According to DFT (PBEsol), Fe3Rh (Fm-3m) has a mean current spin polarization ⟨P⟩ (e-ph scattering only) of 74 %, a maximum spin polarization of the phonon-limited current over all directions of 74 %, an absolute value of the average spin polarisation of the phonon-limited current of 74 % and a phonon-limited electrical resistivity at 300 K in the lowest-resistivity direction of 7.51 μΩ-cm.